{"formula": "gas-phase ion-pair formation e⁻ + SeH(OiPr) → Se(OiPr)⁺ + H⁻ + e⁻", "xc": "r2SCAN-D4//ωB97X-D3(BJ)", "remark": "not checked against measurements", "minimum energy thermochemically required for the reaction at 0 K [eV]": 10.43}
{"formula": "[SbF4(OH)2]− in water", "case": "octahedral, singlet", "xc": "ωB97M-V/SMD//B3LYP-D4 with no outer waters", "lowest Sb–F WBI": 0.48, "maximum Sb–F Wiberg bond index": 0.49, "Wiberg index for the antimony–hydroxide bond": 0.65}